Simulation summary

amorphous SiO2 with 4.1 F per nm², with adsorbed BCl3, coverage 0.69 × 10¹⁴ cm⁻², molecular state
functional: r2SCAN+rVV10
remark: not checked against measurements; one small patch, and a learned potential made the glass; the surface is metastable, as it has a lower form; at best metastable, as a reacted form is lower in r2SCAN+rVV10
adsorption energy (negative if bound): -0.49 eV